Formula; Space group; Functional; Shallow-donor binding energy in the hydrogenic effective-mass approximation [meV]; aB* of a hydrogen-like donor [angstrom]; Static dielectric constant for point-charge screening
SiO2; I41/amd; r2SCAN meta-GGA; 97.09; 8.3; 8.8
Cu2AgLu3S6; No. 157; DFT (PBEsol); 60.2; 7.5; 15.7
Bi2O3; No. 86; r2SCAN meta-GGA; 3.7; 49.6; 39.4
CdS; No. 65; r2SCAN meta-GGA; 6.1; 47.1; 25.0